Computed values

compound & space group & method & refractive index at long wavelengths & electronic permittivity & refractive index at 589 nm & birefringence at long wavelengths & birefringence at 589 nm & onset of direct absorption at 1 per μm [eV] \\
\hline
TlAc2US6 & R3 & r2SCAN+rVV10 shifted to the HSE06 gap & 2.51 & 6.31 & 2.92 & 0.038 & 0.104 & 1.97 \\
NbNaTe2 & P63/mmc & r2SCAN+rVV10 shifted to the HSE06 gap & 3.65 & 13.3 & 3.29 & 0.852 & 0.401 & 1.17 \\
Ag$_{2}$Ca$_{3}$Si$_{4}$O$_{14}$ & #15 & r2SCAN shifted to the HSE06 gap & 1.92 & 3.68 & 2.02 & 0.118 & 0.157 & 2.68 \\
ScZn3P3 & P63/mmc & r2SCAN shifted to the HSE06 gap & 3.47 & 12.0 & 4.42 & 0.018 & 0.530 & 1.46 \\